{"compound": "an antiparallel bilayer of CdI2-type ZnBr2 on ZrSe2 in AbC BaC stacking", "system": "sites lettered from the bottom, anions in capitals, strained to a common lattice", "method": "rev-vdW-DF2", "remark": "not checked against measurements", "valence band maximum relative to the vacuum above [eV]": -5.660, "conduction band minimum relative to the vacuum above [eV]": -5.292}
{"compound": "ZrSSe (Se-Zr-S from the bottom) on HfSe₂ bilayer in AbC BcA stacking", "system": "stacking listed bottom to top, anions in uppercase, layers strained to a common in-plane lattice constant", "method": "LDA", "remark": "not checked against measurements; rough, as the gap is nearly or fully closed", "valence band maximum relative to the vacuum above [eV]": -5.502, "conduction band minimum relative to the vacuum above [eV]": -5.438}
{"compound": "GaSe/ZrSSe van der Waals heterostructure with GaSe below and ZrSSe above, AbbA CbA stacked, ZrSSe sequence Se-Zr-S from the bottom", "system": "stacking listed bottom to top, anions in uppercase, layers strained to a common in-plane lattice constant", "method": "HSE06 on r2SCAN+rVV10 geometries", "remark": "not checked against measurements", "valence band maximum relative to the vacuum above (at 0.18 of the way from Γ to K) [eV]": -6.158, "share of the valence band maximum on layer 1 from the bottom [%]": 86, "share of the valence band maximum on layer 2 from the bottom [%]": 14, "conduction band minimum relative to the vacuum above (at M) [eV]": -4.963, "share of the conduction band minimum on layer 1 from the bottom [%]": 1, "share of the conduction band minimum on layer 2 from the bottom [%]": 99}
{"compound": "ZrSSe (Se-Zr-S from the bottom) on SnSe₂ bilayer in AbC AbC stacking", "system": "stacking listed bottom to top, anions in uppercase, layers strained to a common in-plane lattice constant", "method": "HSE06 on r2SCAN+rVV10 geometries", "remark": "not checked against measurements", "valence band maximum relative to the vacuum above (at 0.22 of the way from Γ to M) [eV]": -6.355, "share of the valence band maximum on layer 1 from the bottom [%]": 99, "share of the valence band maximum on layer 2 from the bottom [%]": 1, "conduction band minimum relative to the vacuum above (at M) [eV]": -5.018, "share of the conduction band minimum on layer 1 from the bottom [%]": 47, "share of the conduction band minimum on layer 2 from the bottom [%]": 53}
{"compound": "bilayer of BiTeI (Te-Bi-I from the bottom) on BiTeI (I-Bi-Te from the bottom) in AcB AcB stacking", "system": "stacking order: bottom → top, anions: uppercase", "method": "rev-vdW-DF2", "remark": "not checked against measurements", "valence band maximum relative to the vacuum above [eV]": -5.614, "conduction band minimum relative to the vacuum above [eV]": -4.597}
{"compound": "two-layer ZrSSe on ZrSe₂ heterostructure in the AbC BaC stacking, with S-Zr-Se sequence from the bottom in the top layer", "system": "stacking listed bottom to top, anions in uppercase, layers strained to a common in-plane lattice constant", "method": "rev-vdW-DF2", "remark": "not checked against measurements", "valence band maximum relative to the vacuum above [eV]": -5.764, "conduction band minimum relative to the vacuum above [eV]": -5.451}
{"compound": "bilayer GaSe-structure In₂SSe in AbbA BaaB stacking with S faces meeting at the interface (Se-In-In-S below, S-In-In-Se above)", "system": "stacking order: bottom → top, anions: uppercase", "method": "rev-vdW-DF2 with spin-orbit coupling", "remark": "not checked against measurements", "valence band maximum relative to the vacuum above (at 0.17 of the way from Γ to M) [eV]": -5.963, "share of the valence band maximum on layer 1 from the bottom [%]": 50, "share of the valence band maximum on layer 2 from the bottom [%]": 50, "conduction band minimum relative to the vacuum above (at Γ) [eV]": -4.813, "share of the conduction band minimum on layer 1 from the bottom [%]": 50, "share of the conduction band minimum on layer 2 from the bottom [%]": 50}
{"compound": "antiparallel bilayer of MoGe2N4 in AbBcBbA BaAcAaB stacking", "system": "stacking order: bottom → top, anions: uppercase", "method": "optB86b-vdW", "remark": "not checked against measurements", "valence band maximum relative to the vacuum above [eV]": -5.609, "conduction band minimum relative to the vacuum above [eV]": -4.698}
{"compound": "bilayer of GaSe-type GaInS2 (S-Ga-In-S from the bottom) in AbbA BaaB stacking", "system": "stacking order: bottom → top, anions: uppercase", "method": "optB86b-vdW", "remark": "not checked against measurements", "valence band maximum relative to the vacuum above [eV]": -6.549, "conduction band minimum relative to the vacuum above [eV]": -5.138}
{"compound": "single quintuple layer of Ga₂Se₂Te in the α-In₂Se₃ type with Se-Ga-Se-Ga-Te atomic sheets from the bottom", "system": "relaxed from a polar seed structure with metal-anion tetrahedra below and octahedra above", "method": "GGA-PBEsol", "remark": "not checked against measurements; rough, as the gap is nearly or fully closed", "valence band maximum relative to the vacuum above [eV]": -4.953, "conduction band minimum relative to the vacuum above [eV]": -4.953}
{"compound": "a bilayer of GaSe-type Ga2SSe (Se-Ga-Ga-S from the bottom) on HfS2 in AbC AccA stacking", "system": "sites lettered from the bottom, anions in capitals, strained to a common lattice", "method": "LDA", "remark": "not checked against measurements", "valence band maximum relative to the vacuum above [eV]": -6.198, "conduction band minimum relative to the vacuum above [eV]": -5.549}
{"compound": "bilayer of H-MoSTe (S-Mo-Te from the bottom) on H-MoSTe (Te-Mo-S from the bottom) in AbA BcB stacking", "system": "stacking order: bottom → top, anions: uppercase", "method": "optB86b-vdW", "remark": "not checked against measurements", "valence band maximum relative to the vacuum above [eV]": -3.865, "conduction band minimum relative to the vacuum above [eV]": -3.608}
{"compound": "a parallel bilayer of CdCl2 on SnSe2 in AbC AbC stacking", "system": "sites lettered from the bottom, anions in capitals, strained to a common lattice", "method": "optB86b-vdW", "remark": "not checked against measurements", "valence band maximum relative to the vacuum above [eV]": -6.028, "conduction band minimum relative to the vacuum above [eV]": -5.301}
{"compound": "two-layer SnSSe on ZrS₂ heterostructure in the AbC AcB stacking, with Se-Sn-S sequence from the bottom in the top layer", "system": "stacking listed bottom to top, anions in uppercase, layers strained to a common in-plane lattice constant", "method": "r2SCAN+rVV10", "remark": "not checked against measurements", "valence band maximum relative to the vacuum above (at Γ) [eV]": -6.584, "share of the valence band maximum on layer 1 from the bottom [%]": 1, "share of the valence band maximum on layer 2 from the bottom [%]": 99, "conduction band minimum relative to the vacuum above (at M) [eV]": -5.485, "share of the conduction band minimum on layer 1 from the bottom [%]": 99, "share of the conduction band minimum on layer 2 from the bottom [%]": 1}
{"compound": "bilayer of MoSiGeN4 (N-Ge-N-Mo-N-Si-N from the bottom) on MoSiGeN4 (N-Si-N-Mo-N-Ge-N from the bottom) in AbBcBbA CbBaBbC stacking", "system": "stacking order: bottom → top, anions: uppercase", "method": "optB86b-vdW", "remark": "not checked against measurements", "valence band maximum relative to the vacuum above [eV]": -5.271, "conduction band minimum relative to the vacuum above [eV]": -4.014}
{"compound": "a bilayer of SnSSe (S-Sn-Se from the bottom) in AbC BaC stacking", "system": "sites lettered from the bottom, anions in capitals", "method": "optB86b-vdW", "remark": "not checked against measurements", "valence band maximum relative to the vacuum above [eV]": -5.957, "conduction band minimum relative to the vacuum above [eV]": -5.251}
{"compound": "monolayer GaSe-type AlTe on a polar α-In₂Se₃-type In₂S₃ monolayer", "system": "(1×1)/(1×1) supercell, polar-layer lattice strained to fit, out-of-plane dipole of the polar layer away from the GaSe-type AlTe on its sixfold side", "method": "r2SCAN+rVV10", "remark": "not checked against measurements; rough, as the gap is nearly or fully closed", "valence band maximum relative to the vacuum above (at 0.27 of the way from Γ to K) [eV]": -5.412, "share of the valence band maximum on layer 1 from the bottom [%]": 12, "share of the valence band maximum on layer 2 from the bottom [%]": 88, "conduction band minimum relative to the vacuum above (at Γ) [eV]": -5.329, "share of the conduction band minimum on layer 1 from the bottom [%]": 55, "share of the conduction band minimum on layer 2 from the bottom [%]": 45}
{"compound": "parallel bilayer of H-WTe2 on SnS2 in AbC BcB stacking", "system": "stacking listed bottom to top, anions in uppercase, layers strained to a common in-plane lattice constant", "method": "LDA", "remark": "not checked against measurements; rough, as the gap is nearly or fully closed", "valence band maximum relative to the vacuum above [eV]": -5.057, "conduction band minimum relative to the vacuum above [eV]": -5.010}
{"compound": "bilayer of boron phosphide on MoSSe (S-Mo-Se from the bottom) in AbA Cb stacking", "system": "stacking listed bottom to top, anions in uppercase, layers strained to a common in-plane lattice constant", "method": "HSE06 on r2SCAN+rVV10 geometries", "remark": "not checked against measurements", "valence band maximum relative to the vacuum above (at K) [eV]": -5.318, "share of the valence band maximum on layer 1 from the bottom [%]": 67, "share of the valence band maximum on layer 2 from the bottom [%]": 33, "conduction band minimum relative to the vacuum above (at K) [eV]": -4.155, "share of the conduction band minimum on layer 1 from the bottom [%]": 4, "share of the conduction band minimum on layer 2 from the bottom [%]": 96}